{"compound": "Na4CaCS", "space_group": "P-6m2", "method": "r2SCAN+rVV10", "DOS near E_F (about ±0.4 eV) [states/eV per atom]": 0.106}
{"compound": "orthorhombic PtSi", "space_group": "Pnma", "method": "optB88-vdW", "DOS near E_F (about ±0.4 eV) [states/eV per atom]": 0.239}
{"compound": "SrPd2As2", "space_group": "P4/mmm", "method": "r2SCAN+D3(BJ)-ATM", "DOS near E_F (about ±0.4 eV) [states/eV per atom]": 0.357}
{"compound": "MoPtTe4", "space_group": "P-6m2", "system": "Nb-on-Mo substitution (NbMo), 1 out of 4", "method": "rVV10", "DOS near E_F (about ±0.4 eV) [states/eV per atom]": 0.462}
{"compound": "Fe2CoPt2Ni3", "space_group": "C2/m", "method": "RPBE", "DOS near E_F (about ±0.4 eV) [states/eV per atom]": 0.870, "spin polarization near the Fermi level [%]": -57.20, "maximum local spin moment [μ_B]": 2.959}
{"compound": "HfPtSe2Te2", "space_group": "P3m1", "method": "optB88-vdW", "DOS near E_F (about ±0.4 eV) [states/eV per atom]": 0.171}
{"compound": "MnCoGe2", "space_group": "P6/mmm", "system": "Ir-on-Co substitution (IrCo), 1 out of 9", "method": "DFT-PBEsol", "DOS near E_F (about ±0.4 eV) [states/eV per atom]": 0.652, "spin polarization near the Fermi level [%]": 10.49, "net magnetic moment of the simulation cell (spin only) [μ_B]": 15.27, "maximum local spin moment [μ_B]": 1.857}
{"compound": "TiCo2NiSi2", "space_group": "Pmc2_1", "system": "Al-on-Si substitution (AlSi) (next to 5 Co, 3 Ni, 2 Si and 2 Ti), 25% Al substitution", "method": "DFT-PBE", "DOS near E_F (about ±0.4 eV) [states/eV per atom]": 0.679}
{"compound": "WRuAl", "space_group": "P-62m", "method": "DFT (r2SCAN)", "DOS near E_F (about ±0.4 eV) [states/eV per atom]": 0.662}
{"compound": "CaMgGe2Si2", "space_group": "R3m", "system": "neutral interstitial C (C_i), cell size N_atoms = 24", "method": "DFT (r2SCAN)", "DOS near E_F (about ±0.4 eV) [states/eV per atom]": 0.113}
{"compound": "AgAlSb4O12", "space_group": "P2/m", "system": "neutral interstitial F (F_i), cell size N_atoms = 36", "method": "DFT-PBE", "DOS near E_F (about ±0.4 eV) [states/eV per atom]": 0.143}
{"compound": "MoCu2Rh", "space_group": "P-6m2", "system": "Mn-on-Mo substitution (MnMo), 11.1% Mn substitution", "method": "DFT-PBE", "DOS near E_F (about ±0.4 eV) [states/eV per atom]": 0.841, "spin polarization near the Fermi level [%]": -0.12, "net magnetic moment of the simulation cell (spin only) [μ_B]": 2.756, "maximum local spin moment [μ_B]": 2.590}
{"compound": "CaCu5-type LaCu5", "space_group": "P6/mmm", "system": "Au substituting for Cu (8-fold site), 3.33% Au", "method": "DFT-PBE", "DOS near E_F (about ±0.4 eV) [states/eV per atom]": 0.583}
{"compound": "osbornite (TiN)", "system": "neutral missing N atom (VN), cell size N_atoms = 32", "method": "DFT (r2SCAN)", "DOS near E_F (about ±0.4 eV) [states/eV per atom]": 0.422}
{"compound": "RhPtO4", "space_group": "Cmmm", "system": "Bi-on-Rh substitution (BiRh), 1 out of 4", "method": "DFT-PBEsol", "DOS near E_F (about ±0.4 eV) [states/eV per atom]": 0.488}
{"compound": "Zr2CN", "space_group": "P4/mmm", "system": "neutral C-on-N antisite defect (CN), cell size N_atoms = 32", "method": "DFT-PBEsol", "DOS near E_F (about ±0.4 eV) [states/eV per atom]": 0.220}
{"compound": "Cr2Tl", "space_group": "I4/mmm", "system": "neutral Tl-on-Cr antisite defect (TlCr), cell size N_atoms = 27", "method": "AM05", "DOS near E_F (about ±0.4 eV) [states/eV per atom]": 0.949}
{"compound": "GaAl5N5P", "space_group": "P3m1", "method": "DFT-PBE", "DOS near E_F (about ±0.4 eV) [states/eV per atom]": 0.082}
{"compound": "BaSr3", "space_group": "Fm-3m", "system": "neutral interstitial Ba (Ba_i), cell size N_atoms = 32", "method": "DFT-PBE", "DOS near E_F (about ±0.4 eV) [states/eV per atom]": 1.425}
{"compound": "Mn2IrGe", "space_group": "F-43m", "system": "Sb-on-Ge substitution (SbGe), 12.5% Sb substitution", "method": "DFT (r2SCAN)", "DOS near E_F (about ±0.4 eV) [states/eV per atom]": 0.826, "spin polarization near the Fermi level [%]": -39.64, "net magnetic moment of the simulation cell (spin only) [μ_B]": 55.4, "maximum local spin moment [μ_B]": 3.405}
{"compound": "ZrTi3Si3Ge", "space_group": "Pm", "method": "DFT-PBE", "DOS near E_F (about ±0.4 eV) [states/eV per atom]": 0.414}
{"compound": "Ti2CN", "space_group": "R-3m", "method": "DFT (r2SCAN)", "DOS near E_F (about ±0.4 eV) [states/eV per atom]": 0.320}
{"compound": "InGaTe2", "space_group": "R-3m", "method": "DFT-PBEsol", "DOS near E_F (about ±0.4 eV) [states/eV per atom]": 0.364}
{"compound": "Zr2CSn MAX phase", "system": "B-on-C substitution (BC), 1 out of 8", "method": "DFT (r2SCAN)", "DOS near E_F (about ±0.4 eV) [states/eV per atom]": 0.335}
{"compound": "CuSiO3", "space_group": "Cm", "method": "DFT (r2SCAN)", "DOS near E_F (about ±0.4 eV) [states/eV per atom]": 0.237, "spin polarization near the Fermi level [%]": -84.09, "maximum local spin moment [μ_B]": 0.649}
{"compound": "Mg", "space_group": "Fm-3m", "system": "Li substituting for Mg, 1 in 27", "method": "rSCAN", "DOS near E_F (about ±0.4 eV) [states/eV per atom]": 0.444}
{"compound": "KNaInAl", "space_group": "I-4m2", "method": "DFT-PBE", "DOS near E_F (about ±0.4 eV) [states/eV per atom]": 0.200}
{"compound": "In3SbBi2", "space_group": "P3m1", "system": "neutral Bi-on-Sb antisite, 24-atom cell", "method": "PW91", "remark": "doubtful", "DOS near E_F (about ±0.4 eV) [states/eV per atom]": 0.088}
{"compound": "Sn2CGe", "space_group": "Cm", "system": "Al-on-Sn substitution (AlSn) (next to 1 C), 1 out of 18", "method": "DFT-PBE", "DOS near E_F (about ±0.4 eV) [states/eV per atom]": 0.121}
{"compound": "CoSn2", "space_group": "I4/mcm", "method": "DFT-PBEsol", "DOS near E_F (about ±0.4 eV) [states/eV per atom]": 0.537}
{"compound": "Al3In", "space_group": "R-3m", "system": "-1.5% biaxial strain in the (111) plane", "method": "PBE+D3", "DOS near E_F (about ±0.4 eV) [states/eV per atom]": 0.438}
{"compound": "Si3GeSn2", "space_group": "Imm2", "system": "neutral Sn vacancy (next to 2 Si and 2 Sn), 30-atom cell", "method": "DFT-PBEsol", "DOS near E_F (about ±0.4 eV) [states/eV per atom]": 0.154}